Calculated properties

[PBEsol on rescaled r2SCAN geometries] Ir (Fm-3m), cleavage along a (111) plane decorated with He interstitials, 3.91 He per nm² or 1 per 4 primitive cells of the plane, neutral cell, cut between atomic planes 2.22 Å apart (remark: not checked against measurements): E_seg per He atom (bulk → relaxed cleavage surface, negative values weaken cohesion) = -6.42 eV, relative change in relaxed work of separation with respect to the pure crystal = -76.0 %, Griffith work of fracture after relaxation (both fracture surfaces together) = 1.277 J/m²